Calculated properties

With DFT-r2SCAN, we obtain for the sessile Lomer edge dislocation in C in Fd-3m, #227 (Burgers vector 1/2⟨110⟩, line along ⟨110⟩, glide plane (001), core structure: 5/7 ring, dipole array with cores 12 Å apart) (remark: not checked against measurements; the crystal between the cell's cores is strongly sheared) a shortest C-C bond (at the core) of 1.44 Å and a longest C-C bond (at the core) of 1.79 Å.